Computed values

formula  symmetry  case  theory  remark  formation energy [eV]
Ge3 Hf1 O8  P2/m, No. 10  point defect v_O[0] (site 1 of 4), 48-atom cell, from the pure elements  rev-vdW-DF2  doubtful: it includes the strain energy of another functional's geometry  4.89